Computed values

With r²SCAN+rVV10, we obtain for ZrFe$_{4}$Au intermetallic (No. 216) (-1.5% equibiaxial strain in (001)) a magnetic moment per atom of 1.5 μB/atom.
Calculations on Mn$_{2}$CSb (No. 194) (same cell size and shape as Nb$_{2}$CSb) with r²SCAN+SOC yield a magnetic moment per atom of 1.8 μB/atom.
Calculations on Mn$_{4}$Fe$_{2}$Si$_{3}$Ge$_{3}$ (No. 44) with HSE12 yield a magnetic moment per atom of 1.3 μB/atom.
With optB88-vdW, we obtain for the yttrium molybdenum oxide Y$_{2}$MoO$_{2}$ (No. 139) (remark: not the ground state) a magnetic moment per atom of 0.7 μB/atom.
Calculations on PdNi$_{2}$Ga intermetallic (No. 123) with PBEsol yield a magnetic moment per atom of 0.2 μB/atom.
Calculations on PrAuSn intermetallic (No. 186) with HSEsol yield a magnetic moment per atom of 0.7 μB/atom.
With AM05, we obtain for CoAu3 (P4/mmm) (remark: not the ground state) a magnetic moment per atom of 0.5 μB/atom.
With HSE06, we obtain for the rubidium sodium cerium sulfide Rb$_{2}$NaCe$_{3}$S$_{6}$ (No. 12) a magnetic moment per atom of 0.2 μB/atom.
Calculations on the manganese zinc selenide MnZn$_{3}$Se$_{4}$ (No. 111) with N12 yield a magnetic moment per atom of 0.0 μB/atom.
Calculations on HfRuCoAl intermetallic (No. 216) (same cell size and shape as HfRuIrAl) with LAK yield a magnetic moment per atom of 0.0 μB/atom.
With r2SCAN, we obtain for Sc3Rh3Fe2CoCd3 (Imm2) (remark: doubtful: it relaxed to a cell whose proportions differ from the given one's by over 8%) a magnetic moment per atom of 0.5 μB/atom.
Calculations on the cobalt silicide Co$_{4}$Si (No. 87) (uniaxially strained by -1.5% along [001]) with PBEsol+SOC yield a magnetic moment per atom of 0.9 μB/atom.
Calculations on the sodium lithium molybdenum fluoride NaLi$_{2}$MoF$_{6}$ (No. 148) with optB88-vdW yield a magnetic moment per atom of 0.3 μB/atom.
Calculations on nickel cyanamide (No. 63) with r2SCAN yield a magnetic moment per atom of 0.0 μB/atom.
With HSE03, we obtain for Y$_{3}$Co$_{2}$Ga intermetallic (No. 123) (remark: doubtful) a magnetic moment per atom of 0.3 μB/atom.
With WC, we obtain for Fe$_{2}$Pd intermetallic (No. 65) a magnetic moment per atom of 1.9 μB/atom.